{"formula": "vacant Si site near the SiO2/4H-SiC interface, SiO2 on both polar faces", "case": "5.8 Å into 4H-SiC from interface 1 (Si face, (0001), 4H-SiC/SiO2), site bonded to 4 C", "xc": "TASK", "remark": "one site in one model; shallow levels aren't counted; the defect moves or rebonds away from this site", "lowest-formation-energy charge state with the Fermi level at the valence band edge of 4H-SiC [e]": 2, "equilibrium defect charge with EF aligned to the bottom of the conduction band of 4H-SiC [e]": -3}